Simulation summary

monoclinic Al2Eu3P4 (space group C2/c) was studied in r2SCAN+U, where its asymptotic Curie temperature equals 31 K.
Within r2SCAN meta-GGA, La3AlSn2 (space group Pnma) is found to have an asymptotic Curie temperature of 123 K.
VMnAl (space group P3m1) was studied in r2SCAN meta-GGA, where its asymptotic Curie temperature equals -2050 K, its fastest spin-wave speed equals 91 km/s and its velocity of the slowest spin waves equals 65 km/s.
Within r2SCAN+U, YVF6 (space group Fm-3m) is found to have an asymptotic Curie temperature of -1.6 K.
trigonal NbFe2Sr3O9 (space group P-3m1) was studied in r2SCAN meta-GGA, where its asymptotic Curie temperature equals 234 K.
Within r2SCAN meta-GGA, monoclinic In4Cu2Sc3 (space group C2/m) is found to have an asymptotic Curie temperature of 154 K.
Within r2SCAN meta-GGA, orthorhombic Al10Fe2Ca (space group Cmcm) is found to have an asymptotic Curie temperature of 124 K.
Within r2SCAN meta-GGA, rhombohedral Co3CrNb2 (space group R-3m) is found to have an asymptotic Curie temperature of 279 K.